formula & space group & method & theoretical electronic band gap [eV] \\
\hline
YWN$_3$ & C2/c & HSE06 & 3.4 \\
CaThGeTe & P4/mmm & HSE06 & 0.0 \\
zinc aluminum telluride & Pmn2$_1$ & r2SCAN+rVV10 & 1.9 \\
Cd$_2$Hf$_3$S$_8$ & P4$_3$32 & HSE06 & 1.8 \\
MoReON$_3$H$_2$ & Pm & HSE06 & 1.0 \\
Mg$_4$As$_2$O & Pnma & r2SCAN+rVV10 & 0.9 \\
arsenic dioxide & Pnma & HSE06 & 5.5 \\
K$_2$ZnNiO$_4$ & P2/c & HSE06 & 2.3 \\
Sr3Te2Br2 & R-3m & r2SCAN+rVV10 & 2.6 \\
Zn8SnS8Cl4 & P-42m & HSE06 & 3.1 \\
LaTaO4 & P2/c & HSE06 & 5.5 \\
MgGeAs2 & I-42d & HSE06 with spin-orbit coupling & 1.4 \\